Computed values

Within r2SCAN+rVV10, the etch step *In + *OH + HF(g) + HF(g) → *In-F + HF(g) + H2O(g) (HF turning OH into H2O, with a second HF as the proton's relay, with its F going to In) on a-InGaZnO<sub>4</sub>, surface OH number density = 6.9 per nm² (cell area 1.16 nm²) (remark: one patch of a glass that a learned potential made; the saddle covers only a later part of the step; the surface is metastable, as it has a lower form) is found to have a zero-point correction to the activation barrier (from the start of the path) of 0.03 eV and a zero-point correction to the transition-state energy (relative to the separated reactants) of 0.20 eV.
A C atom (in C6H18HfN3; bonded to 3 H and N; one of 6 alike) of the adsorbed product of the step O-H* + Hf(NMe2)4 → O-Hf(NMe2)3* + HNMe2 on non-crystalline HfO<sub>2</sub> carrying 6.7 OH per nm² of surface (surface coverage 0.84 nm⁻²) was studied in r2SCAN+rVV10 (remark: one small patch, and a learned potential made the glass; the product may have lower forms), where its shortest bond length C-H equals 1.09 Å, its longest bond length C-H equals 1.10 Å, its bond length C-N equals 1.45 Å and its height above the adsorbate-free surface's top heavy atom equals 3.0 Å.
Within ωB97X-D3(BJ), the transition state of the gas-phase ligand exchange Ir(acac)(CO)2 + Al(CH3)2Cl → IrCl(CO)2 + Al(acac)(CH3)2 (singlet path, step 2 of 2; acac: acetylacetonate) is found to have a Ir-O distance (bond that the reaction breaks) of 2.08 Å, a Ir-O Mayer bond order (bond that the reaction breaks) of 0.34, a Al-Cl distance (bond that the reaction breaks) of 2.42 Å, a Al-Cl Mayer bond order (bond that the reaction breaks) of 0.52, a Ir-Cl distance (bond that the reaction forms) of 2.36 Å and a Ir-Cl Mayer bond order (bond that the reaction forms) of 0.54.
Within optB88-vdW//rev-vdW-DF2, TiCl<sub>3</sub>_ads → TiCl<sub>2</sub>_ads + Cl_ads on aluminum-terminated Al<sub>3</sub>Ti(110) (remark: the same calculation in rev-vdW-DF2 missed its lab check) is found to have an activation barrier from the adsorbed reactant of 0.36 eV.